Computed values

## amorphous SiO₂ with 4.1 OH/nm², reaction Ru(tmm)(CO)3 → Ru(tmm)(CO)2* + CO (Ru(tmm)(CO)3 = tricarbonyl(trimethylenemethane)ruthenium) at a full inhibitor layer of (dimethylamino)dimethyl(octyl)silane (bound by SiMe2(nOct)(NMe2) + H* → SiC10H23* + C2H7N; 2.8 per nm²), less one molecule per cell,, lateral cell area: 1.45 nm²
r²SCAN+rVV10 results
remark: an unconfirmed saddle; one patch of a glass that a learned potential made; the reference layer relaxed to a lower form; the slab has a lower form
d(Ru–O) of the reacting pair at the TS: 2.76 Å
d(Ru–C) of the reacting pair at the TS: 2.81 Å